First-principles data

## amorphous Al2O3 between W(110) electrodes with 6.2 more O per nm², Al atom (bonded to 4 O at 1.75 to 1.88 Å and 1 H at 1.80 Å; bonded to the added H; 2.8 Å into the amorphous Al2O3 from the electrode's outer plane) at H on O's site (1.5 Å into the amorphous Al2O3 from the electrode's outer plane) in a stack
LAK ΔSCF on r²SCAN geometries results
remark: atoms' shifts narrowly missed their lab check; one small model of the interface; the stack has a lower, rebuilt form; includes a wider rearrangement of the stack; atoms move off their sites; the oxide's binding energies are probably too high
Al 2p BE (vs. EF, calibrated to one measured line): 74.76 eV